Simulation summary

Mg$_{5}$CdO$_{6}$ [Cmmm, #65], at 5 GPa | SevenNet-0 (machine-learned potential) | mean atomic volume 10.2 Å³/atom
calcium metaniobate [P4$_{2}$/mnm, #136] | hybrid DFT (HSE06) | computed smallest valence-to-conduction band gap at the same k-point 3.327 eV